Computed values

Formula  Space group  Method  Remark  Alloy formation enthalpy from the R3̄m parent compounds Ti₃MoN₄ and Hf₃MoN₄ [meV/atom]
HfTi₂MoN₄  P2/m  PET-OMat-S (machine-learned potential)  doubtful: the cell and its end members may not have kept one structure  9.727